the Boltzmann equation for a metal (on r²SCAN's electron-phonon coupling, with PBEsol's spin-orbit correction) run on AcIn3 (#194), spin-orbit: if heavy finished: ρ_ph(300 K) from r2SCAN with any SOC correction = 29.47 μΩ·cm, ρ_ph(300 K) along the best-conducting direction (r2SCAN, SOC-corrected where applicable) = 15.74 μΩ·cm, r2SCAN electrical resistivity anisotropy ratio (max/min, including any SOC correction) = 3.32, conduction-electron mean free path at 300 K calculated with r2SCAN plus any correction for spin-orbit interaction = 10.2 nm, electron momentum relaxation time at 300 K (Drude model) = 12.8 fs, r2SCAN resistivity of a square wire of width 8 nm at 300 K, including any spin-orbit correction = 22.0 μΩ·cm
DFT (PBEsol) run on δ-Ni3Sb finished: modulus of elasticity in shear = 60 GPa, Young's modulus = 163 GPa